Computed values

isolated slab with 6 metal-atom layers built from bulk P42/nmc HfO2 in the (001) orientation, indices for (a, b, c) = (3.6, 3.6, 5.2) Å, substitutional NH on O sites, 1 per 25 Å² on each side by r2SCAN+rVV10 (remark: not checked against measurements; it may have no barrier to the lower form; sensitive to the arrangement of H; only metastable; the k-mesh can miss a band edge) => E_vac − E_VBM averaged over both surfaces 5.85 eV, EA (average of both surfaces) 2.48 eV, computed electronic band gap (counting any surface states) 3.37 eV
a free-standing (110) film of 6 cation layers cut from tetragonal (P42/nmc) ZrO2, indexed on a 3.6 × 3.6 × 5.2 Å cell, with 4 H2O taken up on each face per 26 Å² cell by one-shot HSE06 on r2SCAN+rVV10 orbitals and geometries (remark: not checked against measurements; some molecules are loosely bound and turn easily; sensitive to the arrangement of H; the k-mesh can miss a band edge) => E_vac − E_VBM averaged over both surfaces 7.33 eV, EA (average of both surfaces) 1.44 eV, computed electronic band gap (counting any surface states) 5.89 eV